DFT results

[r2SCAN+rVV10] shorted metal-ferroelectric-metal structure of Pca2_1 Hf0.5Zr0.5O2(001) with Mo(110) as top and bottom electrodes, 8 cation planes thick, ordered alloy, bcc Mo strained to fit the film, abrupt single-domain model, polarization counted from cubic fluorite, with V in place of all the outermost cations and 1/2 O added for each outermost cation at its top interface, polarized toward the top interface, planes counted from the interface that the polarization points away from (remark: not checked against measurements): out-of-plane polar shift between the cation and anion sublattices at cation layer 8 = 0.22 Å
[r2SCAN+rVV10] short-circuited W(110)/wurtzite AlN(0001)/W(110) capacitor, 8 cation planes thick, bcc W strained to fit the film, abrupt single-domain model, polarized from bottom to top, with one N vacancy in the layer of cation plane 3 from the bottom, one per 42 Å², neutral cell, planes counted from the interface that the polarization points away from (remark: not checked against measurements): out-of-plane polar shift between the cation and anion sublattices at cation layer 8 = 0.66 Å